Computed values

Crystal	Space group	Case	Method	Remark	N(E$_F$) [states/(eV atom)]
nickel silicide (NiSi)	Pnma, No. 62	random distribution of Mg on the Si sublattice, Si-site fraction 6%, overall site fraction 3.1/100	r²SCAN on PBEsol geometries	-	0.23
W	Im$\bar{3}$m, No. 229	random distribution of Zr on the W sublattice, c = 6.0/100 per lattice site	DFT-PBEsol	-	0.39
cobalt silicide (CoSi)	P2$_1$3, No. 198	substrate-free layer, 1.86 nm thick, parallel to the (110) plane, thickness 36 atomic layers, Si outermost on both faces, cuts 0.58 Å above the Co/Si layer beneath	DFT-r2SCAN	magnetic here, unlike the bulk, perhaps spuriously; functionals differ widely on its moments	0.232
titanium silicide (TiSi$_2$)	Fddd, No. 70	random distribution of Ta on the Ti sublattice, Ti-site fraction 19%, overall site fraction 6.2/100	r²SCAN on PBEsol geometries	-	0.27
Al-Sc compound Al$_3$Sc	Pm$\bar{3}$m, No. 221	random distribution of Zn on the Al sublattice, Al-site fraction 4%, overall site fraction 2.9/100	r²SCAN on PBEsol geometries	-	0.29
Al-Zr compound Al$_3$Zr	I4/mmm, No. 139	substrate-free layer, 1.08 nm thick, parallel to the (001) plane, D0₂₃ structure, symmetric Al-terminated slab of 7 layers, cut 2.14 Å above the next layer containing both Al and Zr	RPBE on rescaled r²SCAN geometries	-	0.504
Os-Al compound OsAl	Pm$\bar{3}$m, No. 221	free-standing [110] nanowire (d = 0.99 nm), 24-atom Al$_{12}$Os$_{12}$ repeat unit	RPBE on rescaled r²SCAN geometries	partly reconstructed from the ideal cut	0.314
Mo	Im$\bar{3}$m, No. 229	random distribution of Zr on the Mo sublattice, c = 12.0/100 per lattice site	r²SCAN on PBEsol geometries	-	0.51
Rh	Fm$\bar{3}$m, No. 225	random distribution of Mo on the Rh sublattice, c = 12.0/100 per lattice site	r²SCAN on PBEsol geometries	-	1.0